{"formula": "an O vacancy with added H near the interface of amorphous Al2O3 on amorphous SiO2", "case": "2.1 Å into the amorphous Al2O3 from interface 1", "xc": "HSE", "remark": "one site in one model; a metastable level; the glass itself may hold the carrier; this method missed its lab check", "trap energy E_T − E_V for the +1/0 transition, with respect to the a-Al₂O₃ valence band [eV]": 4.96}